PtCo2PdNi4 in Pmmm, -0.5% uniaxial strain along [100] | DFT (r2SCAN) (remark: doubtful: the cells may be in different spin or electronic states, so their differences needn't come from the stated change) | total magnetic moment per atom: 0.96 μB per atom